Simulation summary

When the Al_Cu–Mo_Cu defect pair in Cu (space group #225) (periodic simulation cell of 108 sites) is calculated with PBEsol on rescaled r2SCAN geometries (remark: not checked against measurements; may not be converged with the k-mesh; only an order of magnitude, with no vibrational entropy), the log10 of the equilibrium pairing constant (the pairs' concentration over the product of the lone atoms', all per host atom, in dilute solution at 100 °C) is 2.3 and the log10 of the equilibrium pairing constant (the pairs' concentration over the product of the lone atoms', all per host atom, in dilute solution at 400 °C) is 2.0.
We ran RPBE on rescaled r2SCAN geometries on the Mn_Al-N_i pair in Al (space group #225) (periodic simulation cell of 108 sites) (remark: not checked against measurements; may not be converged with the k-mesh; only an order of magnitude, with no vibrational entropy) and found that its log10 of the equilibrium pairing constant (the pairs' concentration over the product of the lone atoms', all per host atom, in dilute solution at 100 °C) is 1.8 and its log10 of the equilibrium pairing constant (the pairs' concentration over the product of the lone atoms', all per host atom, in dilute solution at 400 °C) is 1.5.
We ran RPBE on rescaled r2SCAN geometries on the Cl-Cl pair (Cl on Mo's site) in Mo (space group Im-3m) (108-site supercell) (remark: not checked against measurements; the two sharing one site, which wasn't tried, may be lower; only an order of magnitude, with no vibrational entropy) and found that its log10 of the equilibrium pairing constant (the pairs' concentration over the product of the lone atoms', all per host atom, in dilute solution at 100 °C) is 12.0 and its log10 of the equilibrium pairing constant (the pairs' concentration over the product of the lone atoms', all per host atom, in dilute solution at 400 °C) is 6.7.
When the Al_Ru–S_Ru defect pair in Ru (space group #194) (periodic simulation cell of 96 sites) is calculated with PBEsol on rescaled r2SCAN geometries (remark: not checked against measurements; the interaction reaches far, so further shells and periodic images may matter; only an order of magnitude, with no vibrational entropy), the log10 of the equilibrium pairing constant (the pairs' concentration over the product of the lone atoms', all per host atom, in dilute solution at 100 °C) is 5.1 and the log10 of the equilibrium pairing constant (the pairs' concentration over the product of the lone atoms', all per host atom, in dilute solution at 400 °C) is 3.1.
When the interstitial-interstitial H–O complex in AlRu (space group #221) (CsCl prototype, 108 atoms in the defect-free supercell) is calculated with RPBE on rescaled r2SCAN geometries (remark: not checked against measurements; only an order of magnitude, with no vibrational entropy), the log10 of the equilibrium pairing constant (the pairs' concentration over the product of the lone atoms', all per host atom, in dilute solution at 100 °C) is 0.8 and the log10 of the equilibrium pairing constant (the pairs' concentration over the product of the lone atoms', all per host atom, in dilute solution at 400 °C) is 0.6.